DFT results

LiSbSe2 in R-3m
functional: GGA-PBEsol
volume per atom: 22 Å^3/atom

HfMoSe4 in P-3m1, (0001)-plane biaxial strain: +1.5%
functional: PBE+D3(BJ)
volume per atom: 22 Å^3/atom

Fe3CoB4 in Imm2
functional: PET-OMat-S (machine-learned potential)
volume per atom: 8 Å^3/atom

Sn<sub>7</sub>MgO<sub>8</sub> in R3m, no. 160
functional: rev-vdW-DF2
volume per atom: 18 Å^3/atom